At the r2SCAN+rVV10 level, Rb₄Pu₃HfSe₈ [R3̄m] shows a Fermi-level density of states of 0.52 per eV per atom.
According to DFT-r2SCAN, IrSi64 [R-3m] has a Fermi-level density of states of 0.14 per eV per atom.
According to DFT-r2SCAN, B2 TmIr has a Fermi-level density of states of 0.34 per eV per atom.
At the r2SCAN+rVV10 level, CuPtSe₄ [C2/m] shows a Fermi-level density of states of 0.42 per eV per atom.
At the r2SCAN+rVV10 level, Ca₅LaTe₆ [C2/m] shows a Fermi-level density of states of 0.24 per eV per atom.
At the r2SCAN+U level, CuPdRh2O6 [Cmmm] shows a Fermi-level density of states of 0.26 per eV per atom.
According to DFT-r2SCAN, Pd₆Au₂In [C2/m] has a Fermi-level density of states of 0.61 per eV per atom.
At the DFT-r2SCAN level, Lu₅NiPb₃ [P6₃/mcm] shows a Fermi-level density of states of 0.65 per eV per atom.
At the DFT-r2SCAN level, Li₂PdAl [F4̄3m] shows a Fermi-level density of states of 0.35 per eV per atom.
According to r2SCAN+rVV10, TiH₂Se₂ [C2/m] has a Fermi-level density of states of 0.13 per eV per atom.
At the DFT-r2SCAN level, LaNi₂RhGa₄ [R3̄m] shows a Fermi-level density of states of 0.41 per eV per atom.
According to DFT-r2SCAN, Y₃As₂P [Fddd] has a Fermi-level density of states of 0.071 per eV per atom.